Computed values

At the DFT-HSE06 level, LuScCu2O2S2 in #99 shows a calculated bandgap of 2.60 eV.
At the mBEEF level, the (101) Sc2HfP2 surface in #127 (12.7 Å slab) shows a calculated bandgap of 0.00 eV.